DFT results

| formula | space group | system | functional | spacing of the Mo-Mo neighbours stretched most by the load at 0% strain in tension [angstrom] | spacing of the Mo-Mo neighbours stretched most by the load at 1% strain in tension [angstrom] | spacing of the Mo-Mo neighbours stretched most by the load at 2.5% strain in tension [angstrom] | spacing of the Mo-Mo neighbours stretched most by the load at 5% strain in tension [angstrom] | spacing of the Mo-Mo neighbours stretched most by the load at 7.5% strain in tension [angstrom] | spacing of the Mo-Mo neighbours stretched most by the load at 10% strain in tension [angstrom] |
|---|---|---|---|---|---|---|---|---|---|
| molybdenum | Im-3m | ordered alloy with V substituting for 1 of 16 Mo atoms, neutral Mo15V cell of symmetry Pm-3m, in tension along [100], other stresses relaxed | DFT-r2SCAN | 3.156 | 3.188 | 3.235 | 3.315 | 3.396 | 3.482 |